MgBeSi2P4 (I-4) | PET-OMAD-S (machine-learned potential) | Debye characteristic temperature from elastic data 535.8 K
SrCaRh2Zn (Imm2, no. 44) | GGA-PBEsol | Debye characteristic temperature from elastic data 259.6 K
Y2ZnSi2 (Immm) | HSE06 | Debye characteristic temperature from elastic data 429.5 K
CaAg2SeTe (P3m1, no. 156) | GGA-PBEsol | Debye characteristic temperature from elastic data 205.0 K
Ca2Tl3Al (Cm, no. 8) | GGA-PBEsol | Debye characteristic temperature from elastic data 164.3 K
PbMg2CdZn2Se6 (Cm, no. 8) | GGA-PBEsol | Debye characteristic temperature from elastic data 185.6 K | hole effective mass mh* harmonically averaged over directions 1.158 m₀
magnesium germanium nitride (I-42d, no. 122) | LDA | Debye characteristic temperature from elastic data 629.6 K
MgSbSe2Br (C2/m, no. 12) | GGA-PBEsol | Debye characteristic temperature from elastic data 225.6 K
GaAl2N2As (Cm, no. 8) | PET-MAD-S 1.6 (machine-learned potential) | Debye characteristic temperature from elastic data 576.7 K
SnPAsO6 (P312, no. 149) | SOGGA | Debye characteristic temperature from elastic data 516.9 K
TaIrAuNi (I-4m2) | GGA-PBEsol | Debye characteristic temperature from elastic data 341.5 K
HgSnSbBi (R3m, no. 160) | GGA-PBEsol | Debye characteristic temperature from elastic data 110.1 K
FeRu3Pt8 (C2/m, no. 12) | SevenNet-l3i5 (machine-learned potential) (remark: not the ground state) | Debye characteristic temperature from elastic data 249.5 K
ScZrRu2 (P4/mmm, no. 123) | HSE06 | Debye characteristic temperature from elastic data 429.3 K
In2GaBAs4 (Pmm2, no. 25) | PBEsol+D4 | Debye characteristic temperature from elastic data 299.6 K
ordered Hf0.5Zr0.5O2 (Cmmm, no. 65) | r²SCAN | Debye characteristic temperature from elastic data 541.6 K
ordered KZnP0.5As0.5 (P-6m2, no. 187) | GGA-PBEsol | Debye characteristic temperature from elastic data 312.3 K
TaPd2In (P4/mmm) | HSE06 | Debye characteristic temperature from elastic data 263.8 K
Mg6La4LiAg (Fmm2, no. 42) | GGA-PBEsol | Debye characteristic temperature from elastic data 244.6 K
PtZn3 (P-6m2) | optB88-vdW | Debye characteristic temperature from elastic data 223.5 K
Sc2AsPO6 (R3m, no. 160) | SevenNet-0 (machine-learned potential) | Debye characteristic temperature from elastic data 368.8 K
Sn3BiSbSe6 (P312, no. 149) | PET-OMAD-S (machine-learned potential) | Debye characteristic temperature from elastic data 187.4 K
Ge3C (R-3m) | GFN1-xTB (tight binding) | Debye characteristic temperature from elastic data 312.2 K
K3PSe3S (Cm) | GGA-PBEsol | Debye characteristic temperature from elastic data 138.0 K